First-principles data

When the NH2 + clean bixbyite Y2O3(111) system (coverage 0.52 per nm², intact) is calculated with r²SCAN+rVV10, the shortest interfacial N-Y bond, adsorbate N to substrate Y is 2.47 Å and the largest-magnitude change in N-H bond length on adsorption (signed) is -0.007 Å.